Simulation summary

| crystal | symmetry | case | theory | remark | isotropic ⁶⁹Ga hyperfine coupling a [MHz] | axial ⁶⁹Ga hyperfine coupling b (A∥ = a + 2b) [MHz] |
|---|---|---|---|---|---|---|
| wurtzite GaN | P6_3mc | substitutional mercury impurity at the gallium site, charge +1, spin 1, about Cs symmetry, nucleus: Ga with 4 N at 1.93 to 1.95 Å, 1.95 Å from the atom with the most spin, mean of 3 alike | hybrid DFT (HSE06) | the isotropic part lacks core polarization | -41.2 | 0.55 |